SCAN gives Ca2Rh (#225) (remark: doubtful: it includes the strain energy of another functional's geometry) a ΔH_f of -0.30 eV per atom.

r2SCAN+D3(BJ) predicts that InSCl (#11) has a calculated minimum direct energy gap of 2.475 eV.

DFT (r2SCAN) predicts that WCu5 (#155) (on the lattice of WPt5) (remark: doubtful: the cells may be in different spin or electronic states, so their differences needn't come from the stated change) has a product of resistivity and electron mean free path along the c direction of 22.14 10⁻¹⁶ Ω m².

MS0 gives HgPbS (#156) an electron effective mass m* of 0.23 m_e.

r2SCANh predicts that SrMg2AsSb (#156) has a calculated minimum direct energy gap of 1.927 eV.

DFT (r2SCAN) gives ordered Mg0.75Zn0.25ZrBi (#107) an average volume per atom of 24.1 Å^3/atom.

DFT (PBEsol) predicts that CaPb2SnTe4 (#123) (+1.2% biaxial strain in the (001) plane) has an average volume per atom of 33.3 Å^3/atom.

PET-OMAD-S (machine-learned potential) gives Y2HfN3 (P-3m1) a ΔH_f of -1.95 eV per atom.

HSE12 gives Zr2Fe2Al (Immm) (-3% uniaxial strain along [100]) (remark: without LO-TO splitting) a highest optical phonon frequency at Γ of 343 cm⁻¹.

DFT (PBEsol) predicts that Co4Hf3Ga (#229) has an energy relative to the composition-weighted average of CoGa and CoHf in their Pm-3m forms of -7.979 meV/atom, a Poisson's ratio (Voigt–Reuss–Hill average) of 0.345, an isotropic aggregate V_P of 4.523 km/s, a S-wave velocity of the polycrystalline material of 2.198 km/s and a Debye temperature from elastic constants of 303.7 K.

SevenNet-l3i5 (machine-learned potential) predicts that GaBiO4 (#65) has a ΔH_f of -1.18 eV per atom.

Stillinger-Weber (force field) gives ordered HgSe0.25Te0.75 (#121) a bulk modulus B of 44 GPa.